ZnS (space group P4₂/mnm), (001) facet, 11.4 Å film by DFT (r2SCAN) → surface energy 0.58 J/m²
Ag₂CuAl₂ (space group Immm), (001) facet, 6.8 Å film by PW91 (remark: doubtful: it includes the strain energy of another functional's geometry) → surface energy 1.14 J/m²
stishovite (SiO2) (space group P42/mnm), (100) surface, 10.5 Å film by DFT (PBEsol) → surface energy 1.29 J/m² [observed: SiO2 (phase not stated): mean surface energy 0.287 J/m²]
Pt₃Pd₂ (space group C2/m), (001) facet, 8.7 Å film by WC (remark: doubtful: it includes the strain energy of another functional's geometry) → surface energy 2.14 J/m²